Within r2SCAN, Al on Si's site next to C on Si's site in 4H-SiC in P63mc (in its lowest form at each charge) (remark: not checked against measurements) is found to have a min eig(Pij), elastic dipole tensor, q = -1, EF − E_VBM = 0 (positive for expansion) of -10.9 eV, an intermediate principal double-force moment of the defect (elastic dipole, positive = expansive), charge -1, Fermi level at the top of the valence band of -8.7 eV and a largest elastic dipole eigenvalue at charge -1, Fermi energy at the valence-band maximum (positive if the lattice expands) of -6.5 eV.

Within r2SCAN, interstitial In in alpha-quartz GeO2 in P3121 (in the lowest form on its migration path) (remark: a rival form or path lies close; not checked against measurements) is found to have a min eig(Pij), elastic dipole tensor, q = +3, EF − E_VBM = 0 (positive for expansion) of -2.5 eV, an intermediate principal double-force moment of the defect (elastic dipole, positive = expansive), charge +3, Fermi level at the top of the valence band of 3.7 eV and a largest elastic dipole eigenvalue at charge +3, Fermi energy at the valence-band maximum (positive if the lattice expands) of 5.1 eV.

An In vacancy defect adjacent to Te at the As position in CuAu-I ordered InGaAs2 (an ordered alloy, in its lowest form at each charge) was studied in DD-r2SCAN (remark: the spin is unsure; not checked against measurements), where its lowest eigenvalue of the elastic dipole tensor in charge state 0 (positive for lattice expansion) equals -7.4 eV, its middle principal value of the elastic dipole tensor Pij at q = 0 (positive = expands the crystal) equals -5.9 eV and its largest principal value of the elastic dipole tensor in charge state 0 (positive for lattice expansion) equals -0.4 eV.

Zn at the Al position adjacent to Y at the Al position in alpha-aluminum(III) oxide in R-3c (in its lowest form at each charge) was studied in HSE06 (remark: the supercell may bias an open shell's anisotropy; not checked against measurements), where its lowest eigenvalue of the elastic dipole tensor in charge state 0 (positive for lattice expansion) equals 21.7 eV, its middle principal value of the elastic dipole tensor Pij at q = 0 (positive = expands the crystal) equals 29.8 eV and its largest principal value of the elastic dipole tensor in charge state 0 (positive for lattice expansion) equals 35.4 eV.

Within r2SCAN, Al on Si's site next to Si on N's site in beta-Si3N4 in P63/m (in its lowest form at each charge) (remark: the pair may not be bound; not checked against measurements) is found to have a lowest eigenvalue of the elastic dipole tensor in charge state 0 (positive for lattice expansion) of 13.0 eV, a middle principal value of the elastic dipole tensor Pij at q = 0 (positive = expands the crystal) of 35.9 eV and a largest principal value of the elastic dipole tensor in charge state 0 (positive for lattice expansion) of 40.6 eV.

Within PBEsol, Ni at an interstitial site in wurtzite beryllium monoxide (in the lowest form on its migration path) (remark: a rival form or path lies close; not checked against measurements) is found to have a lowest eigenvalue of the elastic dipole tensor in charge state 0 (positive for lattice expansion) of 18.1 eV, a middle principal value of the elastic dipole tensor Pij at q = 0 (positive = expands the crystal) of 24.3 eV and a largest principal value of the elastic dipole tensor in charge state 0 (positive for lattice expansion) of 26.5 eV.

Interstitial B in zinc-blende ZnS in F-43m (in the lowest form on its migration path) was studied in r2SCAN (remark: a rival form or path lies close; not checked against measurements), where its min eig(Pij), elastic dipole tensor, q = +3, EF − E_VBM = 0 (positive for expansion) equals 18.7 eV, its intermediate principal double-force moment of the defect (elastic dipole, positive = expansive), charge +3, Fermi level at the top of the valence band equals 18.7 eV and its largest elastic dipole eigenvalue at charge +3, Fermi energy at the valence-band maximum (positive if the lattice expands) equals 21.4 eV.

Within DD-r2SCAN, Mg on In's site next to P on In's site in zinc-blende InP in F-43m (in its lowest form at each charge) is found to have a min eig(Pij), elastic dipole tensor, q = +1, EF − E_VBM = 0 (positive for expansion) of -8.4 eV, an intermediate principal double-force moment of the defect (elastic dipole, positive = expansive), charge +1, Fermi level at the top of the valence band of -8.0 eV and a largest elastic dipole eigenvalue at charge +1, Fermi energy at the valence-band maximum (positive if the lattice expands) of -7.2 eV.

Within HSE06, Si at the As position adjacent to Si at the As position in cubic gallium monoarsenide (in its lowest form at each charge) is found to have a min eig(Pij), elastic dipole tensor, q = -1, EF − E_VBM = 0 (positive for expansion) of -5.0 eV, an intermediate principal double-force moment of the defect (elastic dipole, positive = expansive), charge -1, Fermi level at the top of the valence band of 1.3 eV and a largest elastic dipole eigenvalue at charge -1, Fermi energy at the valence-band maximum (positive if the lattice expands) of 1.8 eV.

Within HSE06, Mg at the Zr position adjacent to F at the O position in monoclinic zirconium(IV) oxide (in its lowest form at each charge) (remark: not checked against measurements) is found to have a min eig(Pij), elastic dipole tensor, q = -1, EF − E_VBM = 0 (positive for expansion) of -4.0 eV, an intermediate principal double-force moment of the defect (elastic dipole, positive = expansive), charge -1, Fermi level at the top of the valence band of -1.2 eV and a largest elastic dipole eigenvalue at charge -1, Fermi energy at the valence-band maximum (positive if the lattice expands) of 2.9 eV.

S on Si's site next to interstitial Cl in diamond cubic Si in Fd-3m (in its lowest form at each charge) was studied in DD-r2SCAN, where its min eig(Pij), elastic dipole tensor, q = +1, EF − E_VBM = 0 (positive for expansion) equals 0.4 eV, its intermediate principal double-force moment of the defect (elastic dipole, positive = expansive), charge +1, Fermi level at the top of the valence band equals 0.4 eV and its largest elastic dipole eigenvalue at charge +1, Fermi energy at the valence-band maximum (positive if the lattice expands) equals 32.8 eV.

Within DD-r2SCAN, Hf at the Ga position adjacent to C at the O position in beta-gallium sesquioxide in C2/m (in its lowest form at each charge) (remark: the pair may not be bound; not checked against measurements) is found to have a min eig(Pij), elastic dipole tensor, q = +1, EF − E_VBM = 0 (positive for expansion) of 0.8 eV, an intermediate principal double-force moment of the defect (elastic dipole, positive = expansive), charge +1, Fermi level at the top of the valence band of 18.7 eV and a largest elastic dipole eigenvalue at charge +1, Fermi energy at the valence-band maximum (positive if the lattice expands) of 20.3 eV.

Within RPBE, a Zr vacancy defect adjacent to Nb at the Zr position in rock-salt zirconium(III) nitride (in the lowest form on its migration path) (remark: a rival form or path lies close; not checked against measurements) is found to have a P_min, lowest principal value of the elastic dipole tensor Pij (P > 0 for expansion) of -9.2 eV, a middle principal value of the elastic dipole tensor Pij (positive = expands the crystal) of -8.6 eV and a maximum eigenvalue of the elastic dipole tensor Pij (positive = expansive) of -8.6 eV.

Within DD-r2SCAN, Co on Hf's site in HfSiO4 in I41/amd (in its lowest form at each charge) (remark: the supercell may bias an open shell's anisotropy; not checked against measurements) is found to have a min eig(Pij), elastic dipole tensor, q = -1, EF − E_VBM = 0 (positive for expansion) of -10.0 eV, an intermediate principal double-force moment of the defect (elastic dipole, positive = expansive), charge -1, Fermi level at the top of the valence band of -5.4 eV and a largest elastic dipole eigenvalue at charge -1, Fermi energy at the valence-band maximum (positive if the lattice expands) of 1.4 eV.

Si on Ga's site next to a vacancy of Ga in wurtzite GaN in P63mc (in its lowest form at each charge) was studied in DD-r2SCAN (remark: the spin is unsure; not checked against measurements), where its lowest eigenvalue of the elastic dipole tensor in charge state 0 (positive for lattice expansion) equals -5.3 eV, its middle principal value of the elastic dipole tensor Pij at q = 0 (positive = expands the crystal) equals -4.3 eV and its largest principal value of the elastic dipole tensor in charge state 0 (positive for lattice expansion) equals -0.3 eV.

Within r2SCAN, Be on C's site next to Be on C's site in C in Fd-3m (in its lowest form at each charge) is found to have a lowest eigenvalue of the elastic dipole tensor in charge state 0 (positive for lattice expansion) of 1.9 eV, a middle principal value of the elastic dipole tensor Pij at q = 0 (positive = expands the crystal) of 25.6 eV and a largest principal value of the elastic dipole tensor in charge state 0 (positive for lattice expansion) of 25.6 eV.

Within HSE06, Os on a lattice site in diamond-cubic germanium in Fd-3m (in its lowest form at each charge) is found to have a min eig(Pij), elastic dipole tensor, q = -1, EF − E_VBM = 0 (positive for expansion) of -3.1 eV, an intermediate principal double-force moment of the defect (elastic dipole, positive = expansive), charge -1, Fermi level at the top of the valence band of -2.6 eV and a largest elastic dipole eigenvalue at charge -1, Fermi energy at the valence-band maximum (positive if the lattice expands) of 3.3 eV.

The O self-interstitial adjacent to Zr at the Si position in alpha-quartz silicon(IV) oxide in P3221 (in its lowest form at each charge) was studied in DD-r2SCAN (remark: not checked against measurements), where its lowest eigenvalue of the elastic dipole tensor in charge state 0 (positive for lattice expansion) equals 2.8 eV, its middle principal value of the elastic dipole tensor Pij at q = 0 (positive = expands the crystal) equals 8.5 eV and its largest principal value of the elastic dipole tensor in charge state 0 (positive for lattice expansion) equals 10.8 eV.

N on O's site next to N on O's site in HfO2 in Pca21 (in its lowest form at each charge) was studied in HSE06 (remark: the supercell may bias an open shell's anisotropy; not checked against measurements), where its min eig(Pij), elastic dipole tensor, q = +1, EF − E_VBM = 0 (positive for expansion) equals 1.8 eV, its intermediate principal double-force moment of the defect (elastic dipole, positive = expansive), charge +1, Fermi level at the top of the valence band equals 7.9 eV and its largest elastic dipole eigenvalue at charge +1, Fermi energy at the valence-band maximum (positive if the lattice expands) equals 14.2 eV.

Within r2SCAN, Ca on Al's site next to interstitial H in wurtzite AlN in P63mc (in its lowest form at each charge) (remark: the pair may not be bound; not checked against measurements) is found to have a min eig(Pij), elastic dipole tensor, q = -2, EF − E_VBM = 0 (positive for expansion) of 7.6 eV, an intermediate principal double-force moment of the defect (elastic dipole, positive = expansive), charge -2, Fermi level at the top of the valence band of 29.0 eV and a largest elastic dipole eigenvalue at charge -2, Fermi energy at the valence-band maximum (positive if the lattice expands) of 30.5 eV.

Interstitial Sb in BN in F-43m (in the lowest form on its migration path) was studied in r2SCAN (remark: depends on the cell's size; a rival form or path lies close; not checked against measurements), where its min eig(Pij), elastic dipole tensor, q = +3, EF − E_VBM = 0 (positive for expansion) equals 53.7 eV, its intermediate principal double-force moment of the defect (elastic dipole, positive = expansive), charge +3, Fermi level at the top of the valence band equals 63.9 eV and its largest elastic dipole eigenvalue at charge +3, Fermi energy at the valence-band maximum (positive if the lattice expands) equals 63.9 eV.

Within DD-r2SCAN, an O vacancy defect adjacent to N at the O position in zircon-type ZrSiO4 (in its lowest form at each charge) (remark: the spin is unsure; the pair may not be bound; not checked against measurements) is found to have a min eig(Pij), elastic dipole tensor, q = -3, EF − E_VBM = 0 (positive for expansion) of 5.4 eV, an intermediate principal double-force moment of the defect (elastic dipole, positive = expansive), charge -3, Fermi level at the top of the valence band of 8.0 eV and a largest elastic dipole eigenvalue at charge -3, Fermi energy at the valence-band maximum (positive if the lattice expands) of 19.1 eV.

Within PBEsol, Pd at an interstitial site in cubic yttrium sesquioxide in Ia-3 (in the lowest form on its migration path) (remark: a rival form or path lies close; not checked against measurements) is found to have a lowest eigenvalue of the elastic dipole tensor in charge state 0 (positive for lattice expansion) of 10.1 eV, a middle principal value of the elastic dipole tensor Pij at q = 0 (positive = expands the crystal) of 13.4 eV and a largest principal value of the elastic dipole tensor in charge state 0 (positive for lattice expansion) of 20.0 eV.

Within DD-r2SCAN, Bi at the Si position in sinoite (disilicon dinitride oxide) (in its lowest form at each charge) (remark: a doubtful state; not checked against measurements) is found to have a min eig(Pij), elastic dipole tensor, q = -1, EF − E_VBM = 0 (positive for expansion) of 4.3 eV, an intermediate principal double-force moment of the defect (elastic dipole, positive = expansive), charge -1, Fermi level at the top of the valence band of 17.3 eV and a largest elastic dipole eigenvalue at charge -1, Fermi energy at the valence-band maximum (positive if the lattice expands) of 32.2 eV.

Within r2SCAN, Br at an interstitial site in cubic boron monoarsenide (in the lowest form on its migration path) (remark: a rival form or path lies close; not checked against measurements) is found to have a min eig(Pij), elastic dipole tensor, q = -1, EF − E_VBM = 0 (positive for expansion) of 9.5 eV, an intermediate principal double-force moment of the defect (elastic dipole, positive = expansive), charge -1, Fermi level at the top of the valence band of 10.9 eV and a largest elastic dipole eigenvalue at charge -1, Fermi energy at the valence-band maximum (positive if the lattice expands) of 54.1 eV.

A Zn vacancy defect adjacent to P at the Te position in ZnTe (zinc telluride) in F-43m (in its lowest form at each charge) was studied in r2SCAN (remark: the pair may not be bound; not checked against measurements), where its min eig(Pij), elastic dipole tensor, q = -3, EF − E_VBM = 0 (positive for expansion) equals -10.0 eV, its intermediate principal double-force moment of the defect (elastic dipole, positive = expansive), charge -3, Fermi level at the top of the valence band equals -10.0 eV and its largest elastic dipole eigenvalue at charge -3, Fermi energy at the valence-band maximum (positive if the lattice expands) equals -8.8 eV.

Within DD-r2SCAN, Zn at the In position adjacent to Hf at the In position in bixbyite diindium trioxide in Ia-3 (in its lowest form at each charge) (remark: not checked against measurements) is found to have a lowest eigenvalue of the elastic dipole tensor in charge state 0 (positive for lattice expansion) of -6.7 eV, a middle principal value of the elastic dipole tensor Pij at q = 0 (positive = expands the crystal) of -5.5 eV and a largest principal value of the elastic dipole tensor in charge state 0 (positive for lattice expansion) of -5.0 eV.

Hg at the Sn position in rutile tin(IV) oxide in P42/mnm (in its lowest form at each charge) was studied in r2SCAN (remark: the supercell may bias an open shell's anisotropy; not checked against measurements), where its min eig(Pij), elastic dipole tensor, q = +1, EF − E_VBM = 0 (positive for expansion) equals -2.7 eV, its intermediate principal double-force moment of the defect (elastic dipole, positive = expansive), charge +1, Fermi level at the top of the valence band equals 2.3 eV and its largest elastic dipole eigenvalue at charge +1, Fermi energy at the valence-band maximum (positive if the lattice expands) equals 9.5 eV.